DFT results

crystal  system  method  remark  mean ICOHP of the intact back bonds to Ni before the modification (surface Ni bonded to 1 S of the added atoms) [eV]  mean ICOHP of the intact back bonds to Ni after the modification (surface Ni bonded to 1 S of the added atoms) [eV]
S/Ni(100) with 4.2 S atoms nm⁻² adsorbed on the originally clean surface  surface area of 0.96 nm² per cell  r2SCAN+rVV10  from a provisional projection  -1.15  -1.04